{"compound": "In4TeSeS2", "space_group": "P3m1", "method": "PBEsol+D3", "remark": "doubtful: it includes the strain energy of another functional's geometry", "ΔE_mix vs. P3m1 In2SeS and P3m1 In2TeS [meV/atom]": 4.445}